First-principles data

We ran DFT (r2SCAN) on monoclinic SrZnTe2 (space group P21/m) and found that its formation energy per atom is -1.25 eV atom⁻¹.
When rhombohedral Ca3Zn2O5 (space group R-3m) is calculated with DFT (r2SCAN), the V/N is 12.0 Å³/atom.
When hexagonal Sc18Mo8NiB (space group P-6m2) is calculated with a learned potential, on a structure that the potential relaxed and DFT didn't, the volume after relaxation with a machine-learning interatomic potential instead of DFT is 19.96 Å³/atom, the energy of formation ΔE_f from a machine-learned interatomic potential at the geometry optimized with that potential rather than DFT is -0.011 eV atom⁻¹ and the machine-learned force field energy above the hull of competing phases (MLFF-optimised geometry, not optimised by DFT) is 75 meV per atom.
When monoclinic SbS2F6 (space group P21/c) is calculated with hybrid DFT (HSE06), the calculated electronic band gap is 3.29 eV.
We ran HSE06+D3 on PdCrSe3 (space group P-31m) (remark: the magnetic order is undecided) and found that its site magnetic moment (max.) is 2.88 Bohr magnetons, its μ_0M is 0.00 T and its energy of the lowest non-ferromagnetic order relative to the ferromagnetic state is -8 meV per magnetic atom.
We ran DFT (r2SCAN) on triclinic Sr3LaScN4 (space group P-1) and found that its mass density is 4.76 g/cm³, its energy relative to competing phases is 36 meV per atom and its cohesive energy per atom is 4.78 eV atom⁻¹.
We ran DFT (r2SCAN) on the (100) surface of CaAg2S2 (space group I41/amd) (remark: may be polar) and found that its surface energy per unit area is 0.55 J/m^2.
We ran r²SCAN+rVV10 on tetragonal Ta2O4Se (space group I41/amd) (non-spin-polarized) and found that its mass density is 8.50 g/cm³ and its cohesive energy per atom is 7.07 eV atom⁻¹.
We ran DD-RSH-CAM with spin-orbit coupling on orthorhombic ordered Ga0.5Al0.5Te (space group Cmc21) and found that its calculated DD-RSH-CAM E_g(min. direct) − E_g(fundamental) is 0.00 eV.
We ran DFT (r2SCAN) on FeRhAl2 (space group I4/mmm) and found that its compression modulus is 170 GPa.
When rhombohedral W4CrCo6Si (space group R-3m) is calculated with DFT (r2SCAN), the mass density is 13.60 g/cm³, the energy relative to competing phases is 87 meV per atom, the cohesive energy per atom is 5.72 eV atom⁻¹ and the density of states at the Fermi energy is 0.64 per eV per atom.
We ran DFT (r2SCAN) on tetragonal YMgFe2 (space group P4mm) and found that its V/N is 20.3 Å³/atom.